Simulation summary

V2MoTe6 (space group C2/m), +0.75% uniaxial strain along [100] / HSE06+D3(BJ) / volume 22.7 Å³/atom
ordered TaW0.8Mo0.2 (space group P4/mmm), -3% uniaxial strain along [110] / PET-MAD-S 1.6 (machine-learned potential) / volume 16.7 Å³/atom
IrAgNi2Al4 (space group I4mm) / LDA / volume 13.0 Å³/atom
LiO (space group P63/mmc), started as wurtzite / r2SCAN / volume 9.3 Å³/atom
In6P4AsSb (space group P3m1) / r2SCAN / volume 27.7 Å³/atom
inverse perovskite Ba3GeO (space group Pnma) / r2SCAN / volume 31.0 Å³/atom
Gd2HfN2S2 (space group I4/mmm) / MACE-MPA-0 (machine-learned potential) / volume 17.2 Å³/atom
ordered Hf0.5Zr0.5V2 (space group Cm) / HSE06 / volume 16.3 Å³/atom